Calculated properties

formula & case & functional & remark & result \\
\hline
diffusive transport of aluminum in the bulk of copper & - & PBEsol & the same calculation in r2SCAN missed its lab check & Al–V pair migration energy (Cu sites) 0.78 eV \\
migration of aluminum in the plane of the coincidence interface between Cu(111) and the N-terminated (111) face of TiN & matched at 4:3 surface cells, rotated by 30°, TiN strained by -2.4% and -2.4% & RPBE & the same calculation in r2SCAN missed its lab check; an idealized interface & Em(Al_Cu–V_Cu) along [-101] 0.72 eV; Em(Al_Cu–V_Cu) along [1-21] 0.72 eV \\